{"formula": "Bi₂O₂Se", "sg": "I4/mmm", "case": "neutral Bi monovacancy, supercell size: 25 atoms, reference: pure elements", "xc": "SevenNet-0 (machine-learned potential)", "formation energy E_f [eV]": 3.38}
{"formula": "NiAs-type MnTe", "case": "neutral Te monovacancy, 36-site supercell, μ_Mn at the Mn-rich limit", "xc": "DFT (PBEsol)", "remark": "doubtful: it includes the strain energy of another functional's geometry", "formation energy E_f [eV]": 3.38}
{"formula": "NbWAl₆", "sg": "P4/mmm", "case": "neutral Al monovacancy (next to 8 Al, 2 Nb and 2 W), supercell size: 32 atoms, reference: pure elements", "xc": "DFT (PBEsol)", "formation energy E_f [eV]": 1.28}
{"formula": "Ge7Si3", "sg": "Cm", "case": "neutral Ge vacancy (site 1 of 7), 30-atom cell, Ge-rich", "xc": "DFT (PBE)", "remark": "doubtful: it includes the strain energy of another functional's geometry", "formation energy E_f [eV]": 1.82}
{"formula": "Li₂TaNbO₆", "sg": "R3", "case": "neutral Nb on the Li site (site 1 of 2), supercell size: 40 atoms, reference: pure elements", "xc": "PET-OMat-S (machine-learned potential)", "formation energy E_f [eV]": 2.55}
{"formula": "InGaAl₄N₆", "sg": "Cm", "case": "neutral Cu interstitial defect, supercell size: 36 atoms, reference: pure elements", "xc": "DFT (PBEsol)", "formation energy E_f [eV]": 5.53}
{"formula": "In₂Ga₂AlP₅", "sg": "Cm", "case": "neutral Ga monovacancy (site 1 of 2), supercell size: 30 atoms, reference: pure elements", "xc": "PBE+D3(BJ)", "remark": "doubtful: it includes the strain energy of another functional's geometry", "formation energy E_f [eV]": 4.21}
{"formula": "PtPdSi", "sg": "I-4m2", "case": "neutral Si monovacancy, supercell size: 24 atoms, reference: pure elements", "xc": "DFT (PBE)", "remark": "doubtful: it includes the strain energy of another functional's geometry", "formation energy E_f [eV]": 1.50}
{"formula": "Hg₃SeTe₂", "sg": "P3m1", "case": "neutral H interstitial defect, supercell size: 24 atoms, reference: pure elements", "xc": "PBE+D3(BJ)", "formation energy E_f [eV]": 1.01}
{"formula": "MoFe₂B₄", "sg": "Immm", "case": "neutral B monovacancy (9-fold site), supercell size: 35 atoms, reference: pure elements", "xc": "DFT (PBEsol)", "formation energy E_f [eV]": 1.48}
{"formula": "Si₂CGe", "sg": "R3m", "case": "neutral C on the Ge site, supercell size: 28 atoms, reference: pure elements", "xc": "PBE+D3(BJ)", "remark": "doubtful: it includes the strain energy of another functional's geometry", "formation energy E_f [eV]": -0.99}
{"formula": "In3GaSe4", "sg": "P3m1", "case": "neutral In-on-Ga antisite, 32-atom cell, from the pure elements", "xc": "PBE+D3(BJ)", "formation energy E_f [eV]": 0.02}